Q: What does HSE06 hybrid DFT give for near-interfacial nitrogen vacancy in the SiO₂/GaN(1-100) system (6.2 Å into the GaN from interface 1, at a site bonded to 4 Ga) (remark: one site in one model; this method missed its lab check)?
A: The isotropic HFCC (69Ga) of the atom with the largest spin population, charge state 0 is 1343.1 MHz.